Computed values

| Formula | System | Method | Remark | ¹¹⁵In quadrupole coupling C_Q (eQV_zz/h) [MHz] | Electric field gradient asymmetry parameter |
|---|---|---|---|---|---|
| amorphous InGaZnO4 of low density (4.75 g/cm³) | In atom (bonded to 6 O; 2.02 Å from the defect) at an O vacancy (charge +2; the missing O was bonded to 1 In and 3 Zn; nearest metals In at 2.0 Å, Zn at 2.0 Å, Zn at 2.3 Å, Zn at 3.1 Å and Zn at 3.2 Å) | r2SCAN | such values missed their lab check, which had only other elements; a learned potential made the glass | 213 | 0.79 |